HISS run on IrScLiSb (110) surface (space group F4̄3m, cubic), d_slab = 6.8 Å (remark: doubtful) finished: work function φ = 2.45 eV
PET-MAD-S 1.6 (machine-learned potential) run on Ga₂PdLaSi (space group Imm2, orthorhombic) finished: enthalpy of formation = -0.77 eV atom⁻¹
r²SCAN+SOC run on Ta2Nb4CN5 (space group Pmm2), Hf substituting for Ta (next to 6 N), 1 in 8 finished: density of states within about 0.4 eV of the Fermi energy = 0.338 states/eV per atom
HSE run on zinc monoselenide (ZnSe) (space group R3m, rhombohedral), (112̄0) surface plane, d_slab = 8.0 Å finished: E_vac − E_CBM = 3.38 eV; vs measured: ZnSe (F-43m): electron affinity = 4.09 eV (approximate value)
r²SCAN+D3(BJ) run on Y2S3 (space group Pnma), (010) surface, 7.7 Å film finished: surface energy γ = 1.02 J/m^2
r²SCAN+D3(BJ) run on Nb2CSe2 (space group R-3m), sheet, 3 layers (remark: doubtful) finished: energy of cleavage = 0.57 J/m^2
r²SCAN run on AlB2-type ScB2 (space group P6/mmm) finished: density of states within about 0.4 eV of the Fermi energy = 0.265 states/eV per atom
r²SCAN run on Zr3Ti2N5 (space group Immm) finished: density of states within about 0.2 eV of the Fermi energy = 0.358 states/eV per atom